compound, symmetry, theory, remark, result
ordered Na₀.₅Cs₀.₅BaCl₃, "R3, No. 146", GGA-PBEsol, -, elastic stiffness coefficient c33 19.75 GPa; elastic stiffness coefficient c44 6.81 GPa; Hill-averaged Poisson ratio 0.359; polycrystalline longitudinal elastic wave velocity vl 2.862 km/s; polycrystalline transverse sound velocity 1.341 km/s; θD from elastic constants 136.5 K
InAlPtBa, "Cm, No. 8", optB88-vdW, doubtful, N(E) within ~0.4 eV of EF 0.608 states/eV per atom
Bi₃Sn₂Au, "Cc, No. 9", PET-MAD-S 1.6 (machine-learned potential), -, θD from elastic constants 115.0 K
W₂Cr₃V, "Amm2, No. 38", SevenNet-0 (machine-learned potential), -, polycrystalline transverse sound velocity 1.174 km/s; θD from elastic constants 167.8 K
ordered Hg₀.₂Zn₀.₈Te, "I-4, No. 82", GGA-PBEsol, -, electron effective mass 0.06 m_e
ordered Cd₀.₂Hg₀.₂Zn₀.₆S₀.₆Te₀.₄, "Cm, No. 8", GGA-PBEsol, doubtful: the gap is so narrow that the bands may be inverted, electron effective mass 0.07 m_e
InKCl₃, "R3, No. 146", r²SCAN, -, mean atomic volume 32 Å³/atom
SiSnO4, Cmmm, r²SCAN, -, lowest zone-center optical phonon frequency (negative if imaginary) 150.3 1/cm; direction-averaged lattice contribution to the thermal conductivity at room temperature 29.45 W m-1 K-1; average lattice thermal conductivity of the isotopically pure crystal at room temperature 30.61 W m-1 K-1